At the r2SCAN+U level, cubic Ba2 Gd1 O6 U1 (Fm3̄m) (remark: the magnetic order is undecided) shows a net spin moment of 0.80 μ_B/atom.
At the r2SCAN level, tetragonal Na2 Nb1 O4 Rb1 (I4̄2m) shows a net spin moment of 0.00 μ_B/atom.
At the PBE level, Lu2O3 (R-3c) shows a net spin moment of 0.00 μ_B/atom.
At the r2SCAN level, tetragonal Ag3 O1 Y1 (P4/nmm) shows a net spin moment of 0.00 μ_B/atom.
At the r2SCAN level, cubic Mn1 Nb1 Ni2 (Fm3̄m) shows a net spin moment of 1.32 μ_B/atom.
At the r2SCAN level, rhombohedral Hg4 K1 Sb3 (R3̄m) shows a net spin moment of 0.00 μ_B/atom.
According to r2SCAN+rVV10, trigonal C3 Nb1 Sb1 Ta4 (P3̄m1) has a net spin moment of 0.00 μ_B/atom.
At the r2SCAN level, orthorhombic B2 C2 Li1 (Pnnm) shows a net spin moment of 0.00 μ_B/atom.